Calculated properties

## uncovered GaN (10-10) crystal face, etch step CF3I(g) → CF3 (on 1 Ga) + I (on 1 Ga), where the CF3 is held only through its F, with no bond from its C to the surface (CF3I breaking its C-I bond), lateral cell size: 0.99 nm²
r2SCAN+rVV10 results
remark: charges from the smooth valence density
summed Bader partial charge of the atoms supplied by the gas (transition state): -0.42 e

## adsorbate-free anatase TiO2(101), reaction ZrCl4 → ZrCl3* + Cl* (dissociative adsorption), computational cell spanning 1.16 nm^2
r2SCAN+rVV10 results
remark: charges from the smooth valence density
total Bader charge of the incoming gas-phase atoms at the transition state: 0.05 e
summed Bader charge of the atoms from the gas phase in the adsorbed-product state: 0.11 e

## bare In0.5Ga0.5As(110), etch step *GaBr2 + HBr(g) → *GaBr2-Br + H (on 1 As), where Br is shared with In (HBr splitting its H-Br bond; once the site has reacted with 2 HBr), 1.46 nm² cell
r2SCAN+rVV10 results
remark: the alloy is an ordered stand-in; charges from the smooth valence density
sum of the Bader charges of the atoms from the gas phase (products adsorbed): -0.72 e

## uncovered GaSb (110) crystal face, etch step CH3Cl(g) → CH3 (on 1 Sb) + Cl (on 1 Ga) (CH3Cl breaking its C-Cl bond), lateral cell size: 1.58 nm²
r2SCAN+rVV10 results
remark: charges from the smooth valence density
summed Bader partial charge of the atoms supplied by the gas (transition state): -0.23 e
sum of the Bader charges of the atoms from the gas phase (products adsorbed): -0.86 e

## unpassivated surface of amorphous Al2O3, etch step CH3F(g) → CH3 (on 1 O) + F (on 1 Al), with the surface's O-Al and O-Al formed, and O-Al parted (CH3F breaking its C-F bond), lateral cell size: 1.11 nm²
r2SCAN+rVV10 results
remark: one patch of a glass that a learned potential made; charges from the smooth valence density
summed Bader partial charge of the atoms supplied by the gas (transition state): -0.11 e
sum of the Bader charges of the atoms from the gas phase (products adsorbed): -0.25 e

## bare ZrO2(-111) in the monoclinic phase, reaction GaMe3 → GaMe2* + Me* (dissociative adsorption), computational cell spanning 1.33 nm^2
r2SCAN+rVV10 results
remark: the saddle may be that of another motion; charges from the smooth valence density
total Bader charge of the incoming gas-phase atoms at the transition state: 0.12 e